Bi3 Co5 Mn3 Ru1 in Imm2 / MACE-MPA-0 (machine-learned potential) / Voigt–Reuss–Hill shear modulus: 52.35 GPa / polycrystalline Young's modulus (Hill): 140.9 GPa / maximum zone-centre phonon frequency ω<sub>max</sub> of the modelled cell: 209.8 cm^-1 / alloy formation enthalpy from the Fm-3m parent compounds MnRu<sub>2</sub>Bi and MnCo<sub>2</sub>Bi: 13.48 meV/atom / isotropic Poisson ratio (VRH): 0.346 / longitudinal sound speed in the polycrystalline material: 4.484 km s⁻¹